formula & theory & U value of the defect [eV] & E$_{binding}$ [eV] \\
\hline
threefold vacancy beside Ti and Sr in HfO2 at Δμ(O) = −4.5 eV & HSE06 & 1.15 & 2.80 \\